DFT results

rev-vdW-DF2 predicts that cyclo[CH(SiH2)CHCHCHCH] adsorbed on Mo/Si-terminated tetragonal MoSi2(110) has an intra-adsorbate Si–C bond length of 1.93 angstrom and a longest intra-adsorbate C-C bond length of 1.55 angstrom.

rev-vdW-DF2 predicts that Si(CH₃)₂(OC(CH₃)(CHC(CH₃)(O)))/Co(0001) has an intra-adsorbate Si–C bond length of 1.89 angstrom.